* AlB<sub>3</sub>P<sub>4</sub> in No. 215, +4.5% uniaxial strain along [111], other dimensions held: PW91 theoretical minimum direct energy gap 0.767 eV
* KWO<sub>3</sub> in No. 221: PBEsol density of states within about 0.2 eV of the Fermi energy 0.200 states/eV per atom
* TiMoAl in P3m1: EAM (force field) single-crystal elastic constant C44 14.13 GPa, Poisson's ratio (Voigt–Reuss–Hill average) 0.362, longitudinal sound velocity v<sub>l</sub> (polycrystalline) 4.460 km s⁻¹, polycrystalline transverse sound velocity 2.075 km s⁻¹, elastic-constant Debye temperature T<sub>D</sub> 268.7 K
* CuZr in No. 63: PBE density of states within about 0.2 eV of the Fermi energy 0.920 states/eV per atom